According to HSE, In2GeS (space group No. 33) has a net magnetic moment μ of 0.00 μB per atom. According to r²SCAN, RbNi2P2 (space group No. 12) has a net magnetic moment μ of 0.00 μB per atom. According to r2SCAN+U, CaNi4O8 (space group No. 166) has a net magnetic moment μ of 0.00 μB per atom. At the r²SCAN level, W15O42(PO4)2 (space group No. 148) shows a net magnetic moment μ of 0.00 μB per atom. According to rev-vdW-DF2, GaSbSeS2 (space group No. 36) has a net magnetic moment μ of 0.00 μB per atom. According to r2SCAN+rVV10, Ca2SnGeTe4 (space group No. 8) has a net magnetic moment μ of 0.00 μB per atom. At the r²SCAN level, La6Ir3O (space group No. 36) shows a net magnetic moment μ of 0.00 μB per atom. According to r²SCAN, NdZn2Si2 (space group I4/mmm) (remark: 4f moments left out) has a net magnetic moment μ of 0.00 μB per atom. At the r²SCAN level, La9BiP6S2 (space group No. 10) shows a net magnetic moment μ of 0.00 μB per atom. At the r2SCAN+rVV10 level, Ta2Nb4GaAl3 (space group Amm2) shows a net magnetic moment μ of 0.00 μB per atom. According to r2SCAN+rVV10, Sn4Se3S (space group No. 166) has a net magnetic moment μ of 0.00 μB per atom. According to r²SCAN, Cu5NiGa2S8 (space group I-4m2) has a net magnetic moment μ of 0.00 μB per atom. At the r²SCAN level, dysprosium oxide (Dy2O3) (space group No. 167) (remark: 4f moments left out) shows a net magnetic moment μ of 0.00 μB per atom. At the r²SCAN level, CaCu4Zn2 (space group No. 62) shows a net magnetic moment μ of 0.00 μB per atom. According to r2SCAN+rVV10, tetrafluorophosphorane (PHF4) (space group No. 57) has a net magnetic moment μ of 0.00 μB per atom. At the HSE level, GdTaO3 (space group No. 38) shows a net magnetic moment μ of 0.00 μB per atom. According to r²SCAN, MnPo (space group No. 194) has a net magnetic moment μ of 0.00 μB per atom. At the r2SCAN+rVV10 level, Tl3AlSi2Te6 (space group No. 163) shows a net magnetic moment μ of 0.00 μB per atom. According to r2SCANh, In2Al3As5 (space group No. 36) has a net magnetic moment μ of 0.00 μB per atom. According to r²SCAN, Si2O3Cl2 (space group No. 199) has a net magnetic moment μ of 0.00 μB per atom. According to r2SCAN+rVV10, Rb2PdSnTe4 (space group No. 140) has a net magnetic moment μ of 0.00 μB per atom. According to r2SCAN+rVV10, NaB7PO2N7F2 (space group No. 2) has a net magnetic moment μ of 0.00 μB per atom. According to r2SCAN+U, WMoO4 (space group No. 187) has a net magnetic moment μ of 0.00 μB per atom. According to r²SCAN, Mn2FeB4 (space group No. 71) has a net magnetic moment μ of 1.05 μB per atom.